Calculated properties

Compound & Case & Theory & Remark & Result \\
\hline
bare tungsten(110) & reaction Hf(NMe2)4 → Hf(NMe2)3* + NMe2* (Hf(NMe2)4 = tetrakis(dimethylamido)hafnium) at a full inhibitor layer of chlorotrimethylsilane (bound by SiMe3Cl → SiC3H9* + Cl*; 2.0 per nm²), surface cell area 1.48 nm² & rev-vdW-DF2//r2SCAN+rVV10 & not checked against measurements; from a constrained structure, not a true saddle; the inhibitors move aside, over an unknown barrier; the top may be a constrained point on the way into the layer & E_TS relative to the separated reactants 0.28 eV \\
amorphous SiO2 surface bearing 4.1 OH groups per nm² & reaction O-H* + Ta(NtBu)(NMe2)3 → O-Ta(NHtBu)(NMe2)3* (Ta(NtBu)(NMe2)3 = (tert-butylimido)tris(dimethylamido)tantalum) at a full inhibitor layer of (dimethylamino)trimethylsilane (bound by SiMe3(NMe2) + H* → SiC3H9* + C2H7N; 2.8 per nm²), less one molecule per cell,, surface cell area 1.45 nm² & r2SCAN+rVV10 & one patch of a glass that a learned potential made; the slab has a lower form & TS bond length of the reacting H–N pair 1.06 Å; TS bond length of the reacting Ta–O pair 3.25 Å; TS bond length of the reacting O–H pair 1.66 Å \\
(111) face of TiN with a complete fluorine adlayer in the bulk-continuation nitrogen sites & reaction F* + MoCl5 → Cl* + MoFCl4, lateral cell area 0.93 nm², under 10 Pa of gas & transition-state theory on optB88-vdW//r2SCAN+rVV10 & not checked against measurements; with estimated vibrations & Arrhenius activation energy for product desorption into the gas phase at 250 °C 0.63 eV; log10 of the rate coefficient for desorption of the gaseous product in s⁻¹ at 250 °C 11.9 \\
amorphous HfO2 surface bearing 6.7 OH groups per nm² & reaction [C6H5FN]* + HfCl4 → Cl* + [C6H5FN]HfCl3 at a full inhibitor layer of FC6H4NH2 (bound by FC6H4NH2 + OH* → C6H5NF* + H2O; 3.3 per nm²), surface cell area 1.19 nm² & rev-vdW-DF2//r2SCAN+rVV10 & not checked against measurements; in the adsorbed product the ligand only bridges to the surface; one patch of a glass that a learned potential made & reaction energy from the separated reactants to the adsorbed products -0.33 eV \\